| Compound | Symmetry | System | Theory | Remark | Substitutional energy [eV] |
|---|---|---|---|---|---|
| ordered Hf0.5Zr0.5Se1.5Te0.5 | P3m1, trigonal | Sb_Te, 1 in 4 | rev-vdW-DF2 | - | 1.31 |
| W2MoN3 | P-6m2 | Se substituting for N (next to 6 W), under +2% of biaxial strain in the (0001) plane, 1 in 12 | PBE | doubtful: it includes the strain energy of another functional's geometry | 4.33 |
| GeSi4 | R-3m | B substituting for Si (site 3 of 4), 1 in 32 | PBEsol | - | 0.85 |
| ordered Cd0.5Zn0.5S0.5Se0.5 | P3m1, trigonal | Sb_Se (next to 1 Cd and 3 Zn), 1 in 8 | LDA | - | 2.15 |
| SnIn7Au4 | P-43m, cubic | Mg_In (site 1 of 3), 1 in 14 | PBE | doubtful | -0.52 |
| Si | - | Ga_Si, 1 in 54 | r2SCAN | doubtful: it includes the strain energy of another functional's geometry | 0.70 |
| 2H-MoSe2 | P63/mmc, hexagonal | Al_Mo, under +3% of biaxial strain in the (0001) plane, 1 in 8 | LDA | doubtful: it includes the strain energy of another functional's geometry | 2.40 |
| eta2-AlCu | C2/m | In substituting for Al (next to 5 Al and 6 Cu), 1 in 15 | PET-OMat-S (machine-learned potential) | - | 0.62 |
| TaIrCo2 | P4/mmm | Pd substituting for Ir, 1 in 8 | PBE | - | 0.54 |
| Zr2Ir | I4/mcm | Cu substituting for Ir, 1 in 8 | LDA | doubtful: it includes the strain energy of another functional's geometry | 1.56 |
| Ge | P43212, tetragonal | Sb_Ge (site 1 of 2), 1 in 24 | r2SCAN | doubtful: it includes the strain energy of another functional's geometry | 0.76 |
| ScLa3Ge3 | P-6m2, hexagonal | Ti_Sc, 1 in 4 | PBE | - | 0.74 |
| ordered W0.5Mo0.5SeTe | P3m1, trigonal | Sb_W, under +2.25% of biaxial strain in the (0001) plane, 1 in 4 | PET-OMAD-S (machine-learned potential) | doubtful: it includes the strain energy of another functional's geometry | 2.85 |
| RuCo3 | P63/mmc, hexagonal | Pd_Ru, 1 in 6 | PBEsol | - | 0.19 |
| Bi2Se | P-3m1, trigonal | Cl_Se (6-fold site), 1 in 12 | PBEsol | - | -1.02 |
| NbTa2Ge6 | C222, orthorhombic | Ti_Ta, 1 in 8 | SevenNet-l3i5 (machine-learned potential) | - | -0.69 |
| ordered In0.75Ga0.25Se0.5S0.5 | P3m1, trigonal | Al_Ga, under -3% of biaxial strain in the (0001) plane, 1 in 4 | PBE+D3 | doubtful: it includes the strain energy of another functional's geometry | -0.27 |
| Pt2Si3C3Sn2 | P3m1 | N substituting for C (next to 1 Si), 1 in 12 | r2SCAN | - | -2.66 |
| Ba2LaSbO6 | R-3 | Zn substituting for La, 1 in 4 | BLYP | doubtful: it includes the strain energy of another functional's geometry | 7.44 |
| Al3P2As | Imm2, orthorhombic | Zn_Al (next to 2 As and 2 P), 1 in 15 | PBEsol | - | 1.42 |
| CoTe2 | Pnnm | Ni substituting for Co, 1 in 8 | AM05 | doubtful: it includes the strain energy of another functional's geometry | 0.06 |
| ordered Sn0.25Si0.75C | P-43m, cubic | Al_Sn, 1 in 4 | revPBE | - | -1.06 |
| ordered Si0.5Ge0.5 | R-3m, rhombohedral | In_Si, 1 in 14 | WC | doubtful: it includes the strain energy of another functional's geometry | 1.07 |
| GaIn2AsSb2 | P3m1, trigonal | Se_Sb (next to 1 Ga and 3 In), 1 in 8 | MACE-MPA-0 (machine-learned potential) | - | -0.62 |
| FeRuBi2O6 | R3, rhombohedral | Pt_Ru, 1 in 4 | PBE | not the ground state; doubtful | 1.18 |
| PtIrMo6 | Pm-3, cubic | Cu_Pt, 1 in 4 | PET-OMAD-S (machine-learned potential) | - | 0.91 |
| 2H-MoS2 | P63/mmc, hexagonal | Cl_S, under +1.5% of biaxial strain in the (0001) plane, 1 in 16 | PBE+D3(BJ) | - | 1.23 |
| SnCuNi2 | Amm2, orthorhombic | Ge_Sn (site 1 of 2), 1 in 8 | PBE | - | -0.05 |
| ZnSiN2 | R3m, rhombohedral | C_N (next to 1 Si), 1 in 14 | PBE | - | 3.18 |
| ZrGe2SiO8 | C2/m, monoclinic | Bi_Zr, 1 in 4 | LDA | - | 8.45 |
| Cu2Na | Fd-3m, cubic | Zr_Na, 1 in 8 | r2SCAN | - | -0.30 |
| AlAgTe2 | Pm, monoclinic | Pt_Ag (site 2 of 4), 1 in 8 | PET-OMat-S (machine-learned potential) | - | -1.22 |